Computed values

We ran rVV10 on CF<sub>2</sub>OS (P2<sub>1</sub>/c, monoclinic) (-1.5% (010) biaxial strain) and found that its calculated band gap is 2.90 eV.
When LiAgAl2Sn2Se8 (Imm2) is calculated with DFT-PBEsol, the formation energy is -0.61 eV/atom.
When Ti<sub>3</sub>Se<sub>2</sub>Te<sub>4</sub> (P-3m1, trigonal) is calculated with rVV10, the density of states within about 0.2 eV of the Fermi level is 0.506 states/eV per atom, the shear modulus (Hill average) is 20.73 GPa, the Young's modulus (Hill average) is 52.11 GPa, the elastic constant C11 is 85.07 GPa, the elastic constant C12 is 23.23 GPa and the elastic constant C13 is 18.77 GPa.
When Ta<sub>4</sub>VW (P4mm, tetragonal) is calculated with LAK (remark: doubtful: it includes the strain energy of another functional's geometry), the energy relative to the Pmmm order is 1.995 meV/atom.